DFT results

1. ZnPbAsSb (space group I212121): vdW-DF2 density of states within about 0.4 eV of the Fermi energy 0.322 states/eV per atom
2. TaNbCo(110) (space group Fmmm), 6.4 Å thick: r²SCAN+rVV10 WF 4.30 eV
3. AgCrTiS4 (space group P2), V_S^× defect (next to 2 Ag, 1 Cr and 2 Ti), 28-atom supercell: GAM total magnetic moment per cell 12 Bohr magnetons, maximum local spin moment 3.260 Bohr magnetons
4. NbCo3 (space group R-3m), (0001) surface, 14.4 Å film: SevenNet-l3i5 (machine-learned potential) surface energy 1.89 J/m^2
5. Sc2In2Al3N7 (space group Cm): DFT-HSE06 average distance from Al to its 6 nearest neighbors 2.136 Å
6. Co2PtNi (space group P4/mmm), V_Co^× defect, 32-atom supercell: DFT-PBEsol density of states within about 0.4 eV of the Fermi energy 1.167 states/eV per atom, degree of spin polarisation around EF -56.91 %, total magnetic moment per cell 35.44 Bohr magnetons, maximum local spin moment 1.854 Bohr magnetons
7. D022 NbAl3 (space group I4/mmm), Rh substituting for Al (site 2 of 2), 1 in 27: DFT-PBEsol density of states within about 0.4 eV of the Fermi energy 0.358 states/eV per atom
8. ScNbO4 (scandium orthoniobate) (space group I41/a): SevenNet-l3i5 (machine-learned potential) atomic volume 11.4 A^3/atom
9. BaPt3 (space group C2/m), La_Ba defect (20-fold site), 1-in-9 replacement: DFT-HSE06 (remark: doubtful: it includes the strain energy of another functional's geometry) substitution energy E_sub -1.37 eV
10. Rh6PtGa (space group C2/m), Ga_Rh^× defect (next to 2 Ga, 2 Pt and 8 Rh), 32-atom supercell: DFT-r2SCAN density of states within about 0.4 eV of the Fermi energy 1.085 states/eV per atom
11. Ag2PbMnCl6 (space group R-3), (11-20) surface, 13.3 Å film: DFT-HSE06 conduction band minimum below the vacuum level 3.14 eV
12. Be3HgMgZnTe6 (space group Cm): MACE-MPA-0 (machine-learned potential) heat of formation -0.37 eV atom⁻¹
13. ordered InP0.125As0.875 (space group Pmm2), Si_As defect (site 5 of 5), 1-in-14 replacement: PET-OMat-S (machine-learned potential) substitution energy E_sub 1.36 eV
14. Ca3N2 (space group P-3m1), (11-20) surface, 9.6 Å film: HSEsol VBM depth below vacuum 3.27 eV
15. C40 titanium disilicide(0001), 6.5 Å thick: PET-OMAD-S (machine-learned potential) surface energy 2.01 J/m^2
16. KTeOF3 (space group P21), In_Te defect, In doping level: 25%: sX-LDA (remark: doubtful) calculated largest spacing between adjacent energy levels near the Fermi level 4.301 eV